Calculated properties

hexagonal magnesium carbodiimide in P63/mmc, #194
functional: hybrid DFT (HSE06)
remark: doubtful: it includes the strain energy of another functional's geometry
formation energy per atom: -0.64 eV per atom
observed: MgCN2 (R-3m): formation enthalpy = -0.661 eV/atom (298 K)

rhombohedral molybdenum diboride
functional: PET-OMat-S (machine-learned potential)
formation energy per atom: -0.44 eV per atom
observed: MoB2 (phase not stated): formation enthalpy = -23 kcal/mol (298 K)

rhombohedral AlNZr6 in R-3, #148
functional: MACE-MPA-0 (machine-learned potential)
formation energy per atom: -0.55 eV per atom

tetragonal CuNTi2Zr in P4/mmm, #123
functional: RPA@r2SCAN
formation energy per atom: -0.77 eV per atom

hexagonal BaGaNi in P-6m2, #187
functional: DFT-LDA
formation energy per atom: -0.23 eV per atom

orthorhombic AsO4W in Amm2, #38
functional: DFT (r2SCAN)
formation energy per atom: -1.72 eV per atom

monoclinic As3B3GaP in Cm, #8
functional: RPA@r2SCAN
formation energy per atom: -0.15 eV per atom

tetragonal HfNTa2 in P4/nmm, #129
functional: hybrid DFT (HSE06)
formation energy per atom: -0.87 eV per atom

half-Heusler GeIrNb
functional: MACE-MPA-0 (machine-learned potential)
formation energy per atom: -0.49 eV per atom

tetragonal CuMgP in P4/nmm, #129
functional: PET-OMAD-S (machine-learned potential)
formation energy per atom: -0.45 eV per atom

monoclinic ordered MgGe2S1.5Se1.5 in Cm, #8
functional: PET-OMAD-S (machine-learned potential)
formation energy per atom: -0.59 eV per atom

tetragonal Co2PtSi2 in P4/mbm, #127
functional: DFT (PBEsol)
formation energy per atom: -0.58 eV per atom

cubic AlCu2Pt in F-43m, #216
functional: r2SCAN+rVV10
formation energy per atom: -0.47 eV per atom

rhombohedral Br6InKSr2 in R3, #146
functional: r2SCAN+SOC
formation energy per atom: -2.08 eV per atom

hexagonal Ga2HfNi4Y in P-6m2, #187
functional: DFT (PBEsol)
formation energy per atom: -0.59 eV per atom

orthorhombic BeCl3Cs in Cmc21, #36
functional: PET-OMAD-S (machine-learned potential)
formation energy per atom: -1.77 eV per atom